Relaxed structures from a DFT study of N on O's site in amorphous In-Zn oxide (In:Zn = 2:1)

They can include metastable forms and reference structures, such as a clean host or a free molecule. Learned potentials proposed many of the starting structures, and made any amorphous part.

A periodic cell (In48NO95Zn24, charge +1), relaxed in r2SCAN:
168
Lattice="12.9793 0 0 0 12.9793 0 0 0 12.9793" pbc="T T T"
O 10.532 5.221 0.084
In 7.394 1.634 0.334
O 0.462 1.833 0.429
Zn 10.33 3.305 0.419
In 12.522 11.018 0.421
In 4.248 7.661 0.537
In 10.274 8.684 0.535
O 10.918 12.517 0.527
O 4.707 5.652 0.732
O 2.15 7.066 0.705
O 8.919 10.492 0.714
Zn 7.626 6.802 0.792
O 12.04 7.325 0.77
Zn 7.083 9.948 0.816
O 5.309 1.379 1.059
O 8.537 3.12 1.102
In 2.651 4.953 1.122
O 6.27 8.209 1.076
O 3.965 9.693 1.14
Zn 1.904 0.576 1.259
O 7.672 0.14 1.815
Zn 0.635 7.439 1.943
O 9.249 7.413 1.908
O 11.352 9.931 1.879
O 0.757 12.032 1.893
In 5.626 12.36 1.875
In 0.288 3.148 2
In 2.256 10.484 1.993
O 11.223 3.74 2.187
In 10.852 5.955 2.171
In 9.734 11.927 2.248
O 3.512 12.438 2.297
O 0.991 5.092 2.525
O 7.259 5.74 2.543
O 2.106 2.017 2.606
Zn 8.344 4.152 2.69
O 6.426 10.601 2.717
In 4.183 2.065 2.8
In 5.263 5.639 2.857
O 3.834 4.153 2.955
O 3.932 7.279 2.971
In 5.064 9.06 2.953
O 1.088 9.019 3.06
O 9.898 0.845 3.374
O 12.14 7.085 3.495
Zn 12.822 12.783 3.476
O 12.683 1.795 3.637
In 7.782 0.965 3.835
In 11.949 9.345 3.792
O 5.644 0.791 3.918
O 9.63 5.428 3.936
In 8.374 7.133 3.927
O 11.423 11.555 3.948
In 10.767 2.632 4.015
O 3.448 10.123 3.985
O 8.574 11.766 4.083
Zn 3.068 12.235 4.141
O 8.3 3.015 4.27
Zn 2.528 8.16 4.258
O 6.481 8.161 4.285
In 0.382 5.648 4.481
In 7.519 10.071 4.51
O 9.262 8.92 4.734
In 1.411 2.069 4.863
O 3.559 2.118 4.937
O 5.64 4.923 4.881
O 1.29 12.861 4.855
O 11.873 4.209 5.063
In 10.156 12.485 5.324
In 3.754 4.136 5.388
O 1.647 4.211 5.43
Zn 7.46 4.347 5.45
O 1.382 7.155 5.639
Zn 4.791 0.886 5.828
O 3.928 8.091 5.814
O 10.705 1.479 5.934
O 7.691 6.29 5.889
O 11.965 9.36 5.86
O 7.97 0.68 6.009
In 10.333 5.16 6.03
In 5.62 6.851 5.979
O 3.607 12.239 6.004
In 3.988 10.164 6.098
O 6.191 10.567 6.059
Zn 6.847 12.312 6.637
In 10.081 9.211 6.727
Zn 0.452 8.574 6.772
In 1.45 12.111 6.814
O 10.175 7.026 6.892
O 0.828 2.209 7.012
O 8.746 4.02 7.008
O 4.084 5.459 7.002
Zn 2.809 6.955 7.036
O 1.861 10.04 6.998
O 9.674 11.333 7.013
In 9.109 1.997 7.233
Zn 0.644 4.254 7.231
Zn 12.079 1.416 7.321
Zn 8.081 7.091 7.621
O 12.532 12.524 7.62
O 3.877 2.429 7.656
N 4.895 1.299 7.79
O 11.798 4.739 7.854
O 5.984 7.556 7.927
O 8.343 9.055 7.979
In 6.348 9.692 8.205
O 4.33 10.405 8.207
O 0.044 7.657 8.465
O 6.742 11.783 8.491
O 10.776 1.98 8.675
O 1.896 4.822 8.671
In 11.137 6.647 8.7
O 2.168 12.842 8.705
In 2.019 1.966 8.767
In 8.855 11.865 8.84
O 8.177 1.096 8.932
O 6.226 3.873 8.887
In 4.072 4.329 8.871
Zn 8.014 4.55 8.892
O 2.951 7.743 8.885
In 4.279 12.414 8.998
In 2.475 9.793 9.095
O 10.558 8.65 9.323
In 6.255 1.886 9.436
O 8.744 6.37 9.356
Zn 1.386 6.541 9.425
In 12.555 12.269 9.64
In 11.596 3.589 9.751
O 0.596 10.41 9.755
In 4.889 7.513 9.89
O 0.415 2.459 10.107
O 10.473 12.505 10.133
O 9.229 3.738 10.229
In 8.548 8.604 10.203
O 6.402 8.903 10.236
O 3.341 2.59 10.303
In 12.298 8.933 10.354
In 9.515 1.595 10.511
O 4.519 5.583 10.499
O 11.424 5.561 10.514
O 5.434 0.26 10.602
O 8.341 10.789 10.612
O 3.375 11.076 10.623
O 0.614 7.41 11.112
Zn 6.837 12.013 11.272
In 9.217 5.581 11.418
O 3.814 8.424 11.592
O 0.055 12.454 11.637
O 6.241 2.64 11.672
Zn 1.946 11.864 11.659
O 8.311 0.391 11.841
O 10.963 2.346 11.822
In 1.653 2.751 11.829
O 9.176 7.713 11.977
O 11.291 9.946 11.976
In 9.734 11.578 11.991
In 4.396 1.565 12.054
In 5.513 4.598 12.053
Zn 4.441 10.274 12.091
Zn 1.86 8.4 12.22
O 7.314 5.598 12.289
In 12.498 5.921 12.293
O 2.63 0.567 12.401
Zn 12.027 0.915 12.538
O 0.897 4.485 12.805
O 5.926 11.296 12.85
O 3.481 3.399 12.868
O 1.446 10.192 12.905

A periodic cell (In48NO95Zn24, charge +1), relaxed in HSE06:
168
Lattice="12.9793 0 0 0 12.9793 0 0 0 12.9793" pbc="T T T"
O 10.523 5.212 0.08
In 7.37 1.642 0.328
O 0.477 1.864 0.426
Zn 10.319 3.3 0.424
In 12.522 11.018 0.437
In 4.252 7.652 0.547
In 10.282 8.686 0.547
O 10.917 12.512 0.54
O 4.691 5.638 0.698
O 2.153 7.074 0.729
O 12.026 7.304 0.747
O 8.937 10.511 0.747
Zn 7.645 6.826 0.766
Zn 7.089 9.96 0.823
O 5.295 1.374 1.061
O 8.522 3.104 1.095
In 2.628 4.959 1.096
O 6.269 8.214 1.068
O 3.957 9.675 1.138
Zn 1.923 0.571 1.253
O 7.656 0.166 1.827
O 9.267 7.415 1.915
Zn 0.612 7.489 1.916
O 11.426 9.868 1.861
O 0.764 12.03 1.895
In 5.616 12.368 1.867
In 0.295 3.104 2.041
In 2.263 10.486 1.979
O 11.231 3.73 2.196
In 10.851 5.95 2.167
In 9.668 12.012 2.233
O 3.517 12.39 2.296
O 1.018 5.01 2.529
O 7.257 5.751 2.521
O 2.118 1.966 2.646
Zn 8.329 4.154 2.672
O 6.41 10.613 2.711
In 4.184 2.075 2.808
In 5.27 5.644 2.819
In 5.064 9.064 2.941
O 3.855 4.154 2.952
O 3.956 7.279 2.959
O 1.105 9.041 3.06
O 9.865 0.88 3.39
O 12.178 7.063 3.455
Zn 12.834 12.772 3.49
O 12.691 1.795 3.675
In 11.986 9.365 3.773
O 5.624 0.817 3.912
In 7.752 0.997 3.854
O 9.624 5.451 3.933
In 8.357 7.135 3.908
O 11.394 11.568 3.919
In 10.779 2.636 4.027
O 3.466 10.108 3.996
O 8.551 11.787 4.082
Zn 3.064 12.217 4.142
O 8.259 3.036 4.258
Zn 2.543 8.167 4.262
O 6.479 8.175 4.268
In 0.382 5.631 4.456
In 7.498 10.087 4.491
O 9.211 8.924 4.727
In 1.428 2.06 4.892
O 5.631 4.981 4.851
O 1.293 12.86 4.882
O 3.561 2.168 4.963
O 11.841 4.231 5.061
In 3.734 4.198 5.308
In 10.137 12.488 5.303
O 1.633 4.212 5.418
Zn 7.447 4.367 5.444
O 1.389 7.142 5.62
O 3.937 8.099 5.824
O 11.944 9.329 5.824
Zn 4.754 0.909 5.851
O 10.695 1.46 5.938
O 7.693 6.304 5.889
O 7.949 0.704 6.013
In 10.312 5.179 6.027
In 5.629 6.873 5.963
O 3.611 12.232 5.999
In 4.008 10.167 6.103
O 6.206 10.565 6.064
In 10.05 9.208 6.667
Zn 6.886 12.296 6.66
Zn 0.447 8.567 6.751
In 1.469 12.112 6.83
O 10.178 7.034 6.904
O 0.834 2.211 7.03
O 8.752 4.012 6.998
O 4.097 5.438 6.974
Zn 2.824 6.938 7.032
O 1.863 10.048 6.999
O 9.683 11.335 7
In 9.11 1.993 7.237
Zn 0.66 4.258 7.247
Zn 12.078 1.405 7.325
Zn 8.081 7.102 7.634
O 3.875 2.371 7.72
O 12.566 12.528 7.652
N 4.882 1.271 7.827
O 11.801 4.75 7.857
O 5.985 7.575 7.905
O 8.375 9.068 7.998
In 6.366 9.688 8.208
O 4.346 10.421 8.205
O 0.048 7.666 8.455
O 6.789 11.757 8.505
O 1.928 4.864 8.649
O 10.769 1.981 8.674
In 11.161 6.656 8.693
O 2.186 12.838 8.709
In 2.007 1.948 8.793
In 4.081 4.313 8.841
In 8.88 11.826 8.849
O 8.186 1.093 8.936
O 6.226 3.832 8.894
Zn 8.014 4.53 8.899
O 2.965 7.764 8.883
In 4.276 12.409 9.019
In 2.479 9.802 9.076
In 6.259 1.855 9.43
O 8.706 6.361 9.37
Zn 1.397 6.567 9.428
O 10.562 8.589 9.41
In 11.574 3.599 9.731
In 12.539 12.23 9.651
O 0.594 10.391 9.753
In 4.891 7.513 9.878
O 0.406 2.51 10.1
O 10.47 12.486 10.133
O 9.242 3.73 10.234
In 8.549 8.589 10.224
O 6.412 8.881 10.217
O 3.298 2.601 10.33
In 12.302 8.933 10.383
In 9.519 1.587 10.509
O 4.562 5.574 10.455
O 11.408 5.561 10.505
O 5.428 0.264 10.611
O 8.36 10.778 10.634
O 3.371 11.05 10.616
O 0.609 7.419 11.114
Zn 6.846 12.023 11.284
In 9.223 5.583 11.41
O 3.833 8.395 11.603
O 0.049 12.448 11.63
O 6.205 2.648 11.69
Zn 1.945 11.849 11.662
O 10.946 2.317 11.833
In 1.633 2.797 11.821
O 8.311 0.4 11.851
In 5.541 4.619 12.024
O 9.144 7.716 12.015
O 11.292 9.956 11.992
In 9.743 11.572 12.003
In 4.365 1.584 12.06
Zn 4.441 10.259 12.095
Zn 1.875 8.389 12.225
O 7.332 5.586 12.284
In 12.475 5.919 12.275
O 2.648 0.527 12.413
Zn 12.044 0.915 12.545
O 0.914 4.543 12.741
O 3.425 3.37 12.908
O 1.438 10.187 12.911
O 5.928 11.292 12.852
